Simulation summary

Calculations on monoclinic NaLi2Np3Se6 [#12] with r2SCAN yield an effective mass of electrons along the crystallographic b axis of 0.33 mₑ, an electron effective mass in a direction tilted 19 degrees from the perpendicular to the ab plane of 0.47 mₑ and an electron m* at 19° relative to the a axis of 0.73 mₑ. With r2SCAN+U, we obtain for Ti2VO5(OH) [P21/c] an effective mass of electrons along the crystallographic b axis of 3.0 mₑ, a m_e* at 2° from c of 11 mₑ and an effective mass of conduction electrons along a direction inclined 2° to the reciprocal lattice vector a* of 22 mₑ. With r2SCAN, we obtain for TlBS2 [R-3m] an in-plane (ab) electron effective mass of 1.6 mₑ and an electron mass parallel to the c-axis of 0.81 mₑ. Calculations on orthorhombic C15H6CuN7S [#31] with r2SCAN+rVV10 yield an effective mass of electrons along the crystallographic b axis of 3.0 mₑ, an electron mass parallel to the c-axis of 3.1 mₑ and an electron effective mass along the a axis of 7.7 mₑ. Calculations on rhombohedral CaEuNBr [#160] with r2SCAN yield an in-plane (ab) electron effective mass of 0.65 mₑ and an electron mass parallel to the c-axis of 1.2 mₑ. With r2SCAN, we obtain for tetragonal AgPbInF6 [#102] an in-plane (ab) electron effective mass of 0.96 mₑ and an electron mass parallel to the c-axis of 1.9 mₑ. Calculations on triclinic La2Te4SO14 [#2] with r2SCAN yield an electron effective mass at 9° from the normal to the ac plane of 1.3 mₑ, an electron m* at 19° relative to the a axis of 2.3 mₑ and an electron effective mass in a direction tilted 18 degrees from the perpendicular to the ab plane of 3.5 mₑ. Calculations on tetragonal Fr2VCl5F [#107] with r2SCAN+U+rVV10 yield an in-plane (ab) electron effective mass of 27 mₑ and an electron mass parallel to the c-axis of 13 mₑ. Calculations on monoclinic La2MgVO6 [#14] with r2SCAN+U yield an out-of-plane (⊥ ab) electron effective mass m* of 2.6 mₑ, an effective mass of electrons along the crystallographic b axis of 4.8 mₑ and an electron effective mass along the a axis of 4.9 mₑ. Calculations on C14H14N2O2S [P-1] with r2SCAN+rVV10 yield an electron m* at 2° relative to the a axis of 0.87 mₑ and an electron effective mass in a direction tilted 3 degrees from the perpendicular to the ab plane of 11 mₑ. With r2SCAN+rVV10, we obtain for monoclinic K3Gd3P4S16 [#15] an effective electron mass m*_e (∥ [101]) of 5.1 mₑ, an electron effective mass at 7° from [10−1] of 42 mₑ and an effective mass of electrons along the crystallographic b axis of 50 mₑ. With r2SCAN, we obtain for orthorhombic ScTaCo2Bi2 [#31] an electron mass parallel to the c-axis of 1.1 mₑ, an electron effective mass along the a axis of 1.5 mₑ and an effective mass of electrons along the crystallographic b axis of 1.7 mₑ. Calculations on orthorhombic Sr5Ga2F16 [#68] with r2SCAN yield an electron effective mass along the a axis of 0.56 mₑ, an effective mass of electrons along the crystallographic b axis of 0.57 mₑ and an electron mass parallel to the c-axis of 0.58 mₑ. With r2SCAN+U, we obtain for trigonal Ba3Al2UO8 [#164] an in-plane (ab) electron effective mass of 30 mₑ. With r2SCAN+rVV10, we obtain for RbKZn2P2 [P-3m1] an in-plane (ab) electron effective mass of 0.41 mₑ and an electron mass parallel to the c-axis of 0.63 mₑ. Calculations on monoclinic CaCuGe2O6 [#15] with r2SCAN yield an electron effective mass at 2° from [10−1] of 4.3 mₑ, an effective mass of electrons along the crystallographic b axis of 7.3 mₑ and an electron effective mass in a direction tilted 21 degrees from the perpendicular to the ab plane of 9.6 mₑ.